Compound	Symmetry	System	Theory	Remark	Result
rhombohedral Al<sub>7</sub>P<sub>4</sub>As<sub>3</sub>	R3	-	r2SCAN	-	volume 21 Å³ per atom
monoclinic Ag<sub>9</sub>Ge<sub>2</sub>O<sub>8</sub>I	C2/m	-	r2SCAN	-	density of states within about 0.4 eV of the Fermi level 0.213 states/eV per atom
Zr3O	P6322	Bi substituting for Zr, 1 in 18	r2SCAN	-	lattice constant a 5.669 Å; lattice constant c 5.220 Å; mean distance from the doped site to its 2 nearest neighbours 2.780 Å; change in volume per atom 1.177 %
orthorhombic Mo<sub>6</sub>WTa<sub>5</sub>	Immm	(001) facet, t<sub>film</sub> = 13.5 Å	HISS	-	density of states within about 0.2 eV of the Fermi level 0.633 states/eV per atom
tetragonal NiPt<sub>2</sub>Fe	I-4m2	(100) facet, t<sub>film</sub> = 9.3 Å	r²SCAN+rVV10	-	density of states within about 0.2 eV of the Fermi level 0.793 states/eV per atom; spin polarisation near the Fermi level -53.88 %; largest spin moment on one atom 3.457 μB
gamma′-trinickel aluminide	Pm-3m	(311) facet, t<sub>film</sub> = 5.3 Å	r2SCAN	doubtful: it includes the strain energy of another functional's geometry	surface energy 2.6 J/m²
tetragonal Co<sub>5</sub>Fe	P4/mmm	(110) facet, t<sub>film</sub> = 5.2 Å	r2SCAN	-	work function 4.5 eV
Sr3SiCl2	Immm	(010) surface, 13.2 Å film	HISS	-	ionization potential 2.0 eV
CuHgO2	C2/m	(010) surface, 4.5 Å film	HSE12	doubtful: this k-mesh is coarse for a metal	electron affinity 4.4 eV
tetragonal ErSF	P4/nmm	(100) facet, t<sub>film</sub> = 3.7 Å	v2-sregTM	not the ground state	ionization potential 6.3 eV
trigonal Zr<sub>6</sub>CN	P-31c	P<sub>N</sub>, 1 out of 4	SG4	-	density of states within about 0.4 eV of the Fermi level 0.905 states/eV per atom
tetragonal NiNdSb<sub>2</sub>	P4/nmm	(100) facet, t<sub>film</sub> = 4.3 Å	PBEsol+SOC	doubtful: differences from other cells or methods may come from unequal k-meshes, smearings or other settings	largest orbital moment on one atom, in size 2.079 μB
monoclinic Sb<sub>2</sub>AsS<sub>2</sub>	C2/m	Rh<sub>Sb</sub> (3-fold site), 1 out of 12	r²SCAN+D3(BJ)	-	lattice constant a 10.64 Å; lattice constant b 3.894 Å; lattice constant c 12.27 Å; mean distance from the doped site to its 3 nearest neighbours 2.367 Å; change in volume per atom -3.307 %
hexagonal SnInNi<sub>6</sub>	P-6m2	C<sub>i</sub><sup>×</sup>, 24-atom supercell	vdW-DF2	-	density of states within about 0.4 eV of the Fermi level 0.699 states/eV per atom
tetragonal Sc<sub>4</sub>Y<sub>5</sub>Mg	P4/mmm	(110) facet, t<sub>film</sub> = 9.7 Å	MACE-MPA-0 (machine-learned potential)	-	surface energy 0.8 J/m²
hexagonal GaPtCa	P-6m2	-	MS-PBEl	doubtful: it includes the strain energy of another functional's geometry	energy of formation -0.8 eV per atom
tetragonal NiPt<sub>2</sub>Co<sub>2</sub>Fe<sub>5</sub>	P4mm	(110) facet, t<sub>film</sub> = 7.6 Å	r2SCAN	-	mean distance to the nearest neighbour 2.459 Å; distance between the film's outermost nuclei 6.216 Å; shortest distance between two atoms 2.320 Å
triclinic BiPbPO<sub>5</sub>	P-1	-	HSE06	-	mean electron mass 0.72 electron masses
triclinic SnAg<sub>2</sub>SrS<sub>3</sub>Se	P1	vanadium-for-tin substitution, 1 out of 4	r²SCAN+D3(BJ)-ATM	doubtful: it includes the strain energy of another functional's geometry	substitution energy -1.0 eV
orthorhombic Sn<sub>4</sub>SrBaO<sub>6</sub>	Amm2	-	AM05	-	hole mass (harmonic mean over directions) 0.269 m_e
ErTiSi	P4/nmm	(100) surface, 4.0 Å film	PBEsol+DMFT	-	largest lasting moment of a d shell in the paramagnet 0.599 μB; largest instantaneous moment of a d shell 1.732 μB; mass enhancement of the quasiparticles 1.367
orthorhombic Cd<sub>2</sub>Re<sub>3</sub>Mn<sub>3</sub>Ge<sub>4</sub>	Cmmm	-	HSE06	-	net moment 0.9 μB per atom
orthorhombic VCo<sub>2</sub>SiGe	Cmcm	-	PBEsol	-	density of states within about 0.4 eV of the Fermi level 0.982 states/eV per atom; spin polarisation near the Fermi level 6.31 %; largest spin moment on one atom 0.358 μB; energy of mixing from Co2VSi2 and Co2VGe2 in the I4/mmm structure 3.820 meV/atom
trigonal TlPbCsBr<sub>6</sub>	P312	(11-20) facet, t<sub>film</sub> = 11.3 Å	HSE06	-	electron affinity 4.5 eV
tetragonal SnPt<sub>5</sub>P	P4/mmm	Ir<sub>Pt</sub> (11-fold site), 1 out of 20	AM05	doubtful: it includes the strain energy of another functional's geometry	substitution energy 0.2 eV
K2NH5	Cm	-	HLE17	doubtful	mean electron mass 2.58 electron masses
CdIn4Sb4S	R3m	(11-20) surface, 6.8 Å film	r²SCAN+D3(BJ)-ATM	-	electron affinity 4.3 eV
BaAuZn2Ge	I4mm	neutral Ba vacancy, 25-atom cell	r²SCAN+SOC	-	density of states within about 0.4 eV of the Fermi level 0.357 states/eV per atom
tetragonal Bi<sub>2</sub>Sr<sub>2</sub>Ba<sub>2</sub>S	I4/mmm	-	AM05	-	hole mass (harmonic mean over directions) 0.417 m_e; highest zone-centre vibration of the computed cell 320.8 cm⁻¹
trigonal In<sub>5</sub>AgY<sub>3</sub>	P31m	V<sub>Y</sub><sup>×</sup>, 27-atom supercell	r²SCAN+SOC	-	density of states within about 0.4 eV of the Fermi level 0.384 states/eV per atom
monoclinic ScLaGe<sub>2</sub>O<sub>7</sub>	C2	V<sub>O</sub><sup>×</sup> (site 2 of 4), pure-element reservoirs, 33-atom supercell	PBEsol	-	defect formation energy 3.6 eV
monoclinic MgSb<sub>2</sub>F<sub>8</sub>	C2/m	two-dimensional structure, 1L	HSE06+D3	-	ionization potential 7.7 eV